DFT results

Q: What does r2SCAN-D4/SMD//B3LYP-D4 give for the aqueous cleavage of the Ge-Ge bond of Ge(GeH3)2(OH)-GeH3 (a cluster model of germanium) by F⁻ (3 further explicit waters, etchant at 1 mol/L, direct path with no adduct) (remark: this method missed its lab check; the change with temperature is unreliable; ωB97M-V's barriers for Ge and SiGe are far above those from measured etch rates)?
A: The log10(k_Eyring/s⁻¹) per bond at 80 °C with 1 mol/L etchant is -5.7.